Task: estimate the DFT (r2SCAN) result for InVO2 (indium vanadium oxide) [#12].
Answer: theoretical E_gap 0.00 eV

Task: estimate the r²SCAN+rVV10 result for La2Rh3Si5 (lanthanum rhodium silicide) [#72].
Answer: theoretical E_gap 0.00 eV
Measurements on it find a band gap of 0 eV (oI40 (Co3Si5U2 type), a metal, no gap).

Task: estimate the DFT (r2SCAN) result for a (110) slab of Ti-W-Re compound TiW2Re [#216].
Answer: work function Φ 4.71 eV

Task: estimate the DFT (r2SCAN) result for Th3N4 (thorium nitride) [#166].
Answer: shear modulus μ 52 GPa and Young's modulus E 140 GPa